Simulation summary

- the gas-phase dissociative electron attachment e⁻ + SiCl3(NSi2H6) → SiCl3⁻ + NSi2H6: ωB97M-V//ωB97X-D3(BJ) (remark: not checked against measurements) Eth (thermochemical, 0 K) 1.98 eV
- trisilylamine adsorbed on bare Ta(110), coverage 0.81 per nm², reacted: split into Si3NH3 (on Ta) and 6 × H (on Ta), 6 Si-H bonds opened: r²SCAN+rVV10 q_Bader(adsorbate), summed over its original atoms -5.19 e, adsorption-induced work function change -0.46 eV
- amorphous InGaZnO4, O atom (bonded to 2 In and 1 Ga; 1.43 Å from the defect) at interstitial H (charge +1; as a hydroxyl; nearest metals Ga at 2.3 Å, In at 2.7 Å, In at 2.8 Å, Ga at 2.8 Å and In at 3.0 Å): HSE06 on r²SCAN geometries (remark: such values missed their lab check; a learned potential made the glass) NQCC C_Q for ¹⁷O 3.43 MHz
- zinc-blende aluminum arsenide, substitutional S impurity at the As site, net charge +1 e: PBEsol onsite force constant Φii of the sulfur atom along any direction 6.7 eV/Å²
- otherwise clean mixed-dimer GaP(001)-(2×4) surface, reaction H* + H* → H2(g) (recombinative desorption) at the two atoms of one dimer (Ga-H and P-H), slab model with a 2.36 nm² lateral cell: RPBE//r²SCAN+rVV10 (remark: r2SCAN+rVV10 missed its lab check on barriers; a higher saddle may lie on the way; the surface rearranged as it relaxed) forward activation energy 1.35 eV, backward barrier from the adsorbed products 1.03 eV
- bare TiN(100), inhibitor layer of butyltrihydroxysilane (bound by Si(nBu)(OH)3 → SiC4H11O3* + ½ H2), 1.78 nm² cell: RPBE//r²SCAN+rVV10 (remark: r2SCAN+rVV10 missed its lab check on layers' densities and losses; its electronic state is in doubt) coverage-dependent reaction energy per added molecule (0 to 0.6 molecules per nm²) -0.82 eV, coverage-dependent reaction energy per added molecule (0.6 to 1.1 molecules per nm²) -0.73 eV, coverage-dependent reaction energy per added molecule (1.1 to 1.7 molecules per nm²) -1.29 eV, coverage-dependent reaction energy per added molecule (1.7 to 2.2 molecules per nm²) -0.92 eV, coverage-dependent reaction energy per added molecule (2.2 to 3.4 molecules per nm²) -0.62 eV, coverage-dependent reaction energy per added molecule (3.4 to 3.9 molecules per nm²) -0.40 eV
- cyclo[C(CHC)CCCHCHCH]* → CCHCHCHC(C)CHC* on Ru(0001): optB88-vdW//rev-vdW-DF2 (remark: not checked against measurements) surface reaction energy ΔE, each adsorbate in its own cell -0.20 eV
- clean Si(001)-(2×1), reaction SnH4(g) → SnH3* + H* (dissociative adsorption) at the two atoms of one dimer (bare Ge and bare Ge), slab model with a 2.36 nm² lateral cell: r²SCAN+rVV10 (remark: this method missed its lab check on barriers) Ea (relative to the adsorbed state) 0.15 eV, apparent activation energy (TS relative to the separated reactants) -0.46 eV, reverse reaction barrier 1.55 eV
- silicon (100) surface (2×1) whose dimers each carry one hydrogen atom and one OH group, with all the groups on the same side of the row, C atom (in a molecule with no bond to the surface; bonded to 3 H and N; one of 2 alike) of intact adsorbed SiMe3(NMe2), surface coverage 0.85 nm⁻²: r²SCAN+rVV10 distance from C to its nearest bonded H neighbour 1.09 Å, maximum C–H bond length 1.10 Å, interatomic distance between bonded C and N atoms 1.46 Å, height h above the top non-H atom of the adsorbate-free slab 2.1 Å
- amorphous Ga-Zn oxide (Ga:Zn = 1:1), O atom (bonded to 4 Zn; 3.14 Å from the defect) at an O vacancy holding two H (charge +2; as one H on metal and a hydroxyl; the missing O was bonded to 2 Ga and 2 Zn; nearest metals Ga at 1.8 Å, Zn at 2.6 Å, Zn at 2.9 Å, Ga at 3.0 Å and Zn at 3.1 Å): LAK on r²SCAN geometries (remark: such values missed their lab check; a learned potential made the glass) NQCC C_Q for ¹⁷O 1.67 MHz
- a shorted capacitor of wurtzite Al0.67Sc0.33N (0001) between Pt(111) electrodes, 8 cation planes thick, ordered alloy with zigzag chains of the rarer cation, fcc Pt strained to fit the film, single domain, with 1 N added for each outermost cation at its top interface, polarized away from the top interface: RPBE on r²SCAN+rVV10 geometries (remark: the same calculation in HSE06 missed its lab check; an interface reacted) electron SBH at the interface on the tail side of the polarization vector 2.01 eV, electron Schottky barrier height with polarization pointing toward the interface 1.89 eV, p-type Schottky barrier with polarisation pointing away from the interface 0.92 eV, φBp at the interface where P points from the film into the electrode 1.04 eV
- the gas-phase dissociative electron attachment e⁻ + Mo(dmae) → Mo + dmae⁻, dmae: 2-dimethylaminoethoxo: ωB97M-V//ωB97X-D3(BJ) (remark: not checked against measurements) Eth (thermochemical, 0 K) 1.56 eV
- a-InGaZnO (In:Ga:Zn = 3:1:1), In atom (bonded to 5 O; 2.71 Å from the defect) at an O vacancy (charge +2; the missing O was bonded to 3 In; nearest metals In at 2.2 Å, In at 2.2 Å, In at 2.7 Å, In at 3.4 Å and In at 3.6 Å): HSE06 on r²SCAN geometries (remark: such values missed their lab check, which had only other elements; a learned potential made the glass; includes a lasting rearrangement of the glass) C_Q (e²qQ/h) of ¹¹⁵In -253 MHz
- the reaction OSiO* → SiO* + O* on Si-terminated NiSi2(111): rev-vdW-DF2 stretched O-Si bond length in the TS geometry (bond breaking) 2.89 Å, transition-state imaginary-mode wavenumber with immobile slab atoms, sign dropped 188 cm^-1, net Bader charge of the adsorbate at the transition state -1.91 e, ZPVE correction to the forward barrier height -0.06 eV
- gas-phase dissociative electron attachment e⁻ + Zr(OiPr)3 → Zr(OiPr)2 + OiPr⁻: PBE0-D3(BJ)//ωB97X-D3(BJ) (remark: not checked against measurements; a ground state's spin is unsure) Eth (thermochemical, 0 K) 3.50 eV
- Ta cluster with 2 atoms on Cu(111), most favorable adsorption geometry found, cluster unreacted with the surface: r²SCAN+rVV10 (remark: this method missed its lab check) island binding energy per atom with respect to well-separated adatoms (> 0 if bound) 1.16 eV, energy to remove one atom from the cluster as an isolated adatom 2.31 eV, E_form per atom (vs. bulk metal) 3.07 eV, per-atom atomisation energy of the adsorbed cluster into gas-phase atoms, leaving the clean slab 5.23 eV
- (11-20)-oriented α-AlF3, reaction Al(CH3)2* + F* + CH4(g) → Al(CH3)3* + HF(g) at a top Al atom (originally bonded to 5 F), periodic surface cell, 1.39 nm² in area: HSE06-D3(BJ)//r²SCAN+rVV10 (remark: not checked against measurements; a state may be metastable; includes a rearrangement of the surface) ΔE_rxn for the ligand-uptake step 2.47 eV
- aqueous Ti(OH)2F-OTi(OH)3 + HF + H3O⁺ reaction (Ti–O cleavage, TiO2 cluster model), reactants plus 3 explicit H2O, preformed etchant complex conc. 1 M, incoming group attaches to the metal first: r²SCAN-D4/SMD//B3LYP-D4 (remark: this method missed its lab check; the metal has fewer neighbors than in many solids, so may react far more easily than its film; the metal may hold too few waters; ωB97M-V's barriers on metals are below measured ones; forms with a further bridge, which can be much lower, were left out) Δ‡G at 25 °C (greatest increase from the reactants or any preceding local minimum) 55.5 kJ mol⁻¹, base-10 logarithm of the per-bond Eyring rate in s⁻¹ at 25 °C and a pre-associated etchant concentration of 1 mol L⁻¹ 3.1
- 4H-silicon carbide (space group No. 186), defect pair of the C vacancy and a substitutional Mg impurity at the Si site, h site of C, k site of Si, net magnetization 1 μB in the -1 charge state and 0 μB in the -2 charge state, -1 charge state in a metastable structure: HSE06 offset ΔQ of the potential energy curve minima for charge states -1 and -2 1.27 amu^½ Å, largest atomic displacement between the -1 and -2 charge states 0.13 Å
- two-atom system of uncharged Si and Pd in free space, lowest state found, E(AB) − E(A) − E(B): scalar-relativistic LDA (remark: not checked against measurements) interaction potential at an internuclear distance of 0.5 Å 1195.5 eV, interaction potential at an internuclear distance of 0.6 Å 680.5 eV, interaction potential at an internuclear distance of 0.7 Å 412.7 eV, interaction potential at an internuclear distance of 0.8 Å 257.7 eV, interaction potential at an internuclear distance of 0.9 Å 158.8 eV, interaction potential at an internuclear distance of 1 Å 95.62 eV
- two-atom system of uncharged Li and Co in free space, lowest state found, E(AB) − E(A) − E(B): scalar-relativistic CCSD(T) (remark: not checked against measurements; less sure, as one determinant describes the pair poorly) interaction potential at an internuclear distance of 1.2 Å 5.232 eV
- non-crystalline TiO2 with 4.1 surface OH groups per square nanometer, reaction [C2H5O]* + Ru(EtCp)2 → EtCp* + [C2H5O]Ru(EtCp) (Ru(EtCp)2 = bis(ethylcyclopentadienyl)ruthenium) at a full inhibitor layer of ethanol (bound by EtOH + OH* → C2H5O* + H2O; 4.1 per nm²), less one molecule per cell,, 1.46 nm² of surface per supercell: r²SCAN+rVV10 (remark: not checked against measurements; one patch of a glass that a learned potential made; the separated products may be too high) overall energy change of reaction from isolated reactants to isolated products 2.49 eV
- YNi2Si2 (space group No. 139): PBEsol (remark: not checked against measurements) squared Drude plasma frequency (ħω_p)² along a 20.4 eV², square of the intraband plasma energy along the c axis 34.8 eV²
- gaseous WOI2, name: diiodooxotungsten: r²SCAN-D4//ωB97X-D3(BJ) (remark: not checked against measurements) vertical ionization potential 8.08 eV, first adiabatic ionization energy 8.04 eV, adiabatic electron affinity 1.91 eV